{"compound": "trigonal AgPtIO6", "space_group": "No. 163", "method": "HSE06", "computed least direct gap [eV]": 2.16, "computed band gap with spin-orbit coupling [eV]": 2.10, "computed least direct gap with spin-orbit coupling [eV]": 2.10}